{"compound": "4H-silicon carbide", "space_group": "P6₃mc", "system": "complex of a substitutional Sc impurity at the Si site and a substitutional vanadium impurity at the Si site, 4H polytype, charge -1, spin 1/2, on the quasi-cubic site of Si and the quasi-cubic site of Si, about C1 symmetry", "method": "r2SCAN on HSE06 geometries", "sum of C atomic spin populations [electrons]": -0.06, "sum of Sc atomic spin populations [electrons]": -0.01, "sum of Si atomic spin populations [electrons]": 0.09, "sum of V atomic spin populations [electrons]": 0.98}
{"compound": "diamond (carbon)", "system": "Ge_C–S_C complex, charge -1, spin 1/2, about Cs symmetry", "method": "HSE", "sum of C atomic spin populations [electrons]": 0.72, "sum of Ge atomic spin populations [electrons]": 0.01, "sum of S atomic spin populations [electrons]": 0.27}
{"compound": "hafnium oxide", "space_group": "Pca2₁", "system": "C_O–C_O complex, charge +1, spin 1/2, on the O site with 4 Hf at a mean 2.18 Å and the O site with 4 Hf at a mean 2.18 Å, about C1 symmetry", "method": "PBEsol on HSE06 geometries", "remark": "the electron may be partly the host's own", "sum of C atomic spin populations [electrons]": 0.50, "sum of Hf atomic spin populations [electrons]": 0.28, "sum of O atomic spin populations [electrons]": 0.22}